Within r²SCAN+rVV10, Sc2Hf2BiSb (I4mm) is found to have a formation energy per atom of -0.63 eV per atom. Cd2Zn2SeTe3 (P-4m2) was studied in PBEsol, where its formation energy per atom equals -0.42 eV per atom. Within PBEsol, Mg2SiS4 (Fd-3m) is found to have a formation energy per atom of -1.06 eV per atom. Ba3MgO4 (R-3c) was studied in PBEsol, where its formation energy per atom equals -2.51 eV per atom. Within PBEsol, La2IrNi2 (Immm) is found to have a formation energy per atom of -0.45 eV per atom. Sr3Hf3Sb2P4 (P-1) was studied in HSE06, where its formation energy per atom equals -1.15 eV per atom. Mg3Zn2O5 (R-3m) was studied in r²SCAN, where its formation energy per atom equals -2.40 eV per atom. MoWO4 (P-421m) was studied in r²SCAN, where its formation energy per atom equals -2.09 eV per atom. Within PBEsol, MgCdBe4Te6 (P3m1) is found to have a formation energy per atom of -0.36 eV per atom. Within AM05, TaVGe2Si2 (C2/m) (remark: doubtful: it includes the strain energy of another functional's geometry) is found to have a formation energy per atom of -0.37 eV per atom. Within PBEsol, Sn2Sb2Se5 (Cm) is found to have a formation energy per atom of -0.31 eV per atom. Experimentally, Sn2Sb2Se5 (phase not stated) has a formation enthalpy of -338.6 kJ/mol (298 K, EMF). Sr2Ag2SiGe (P4mm) was studied in mBEEF, where its formation energy per atom equals -0.34 eV per atom.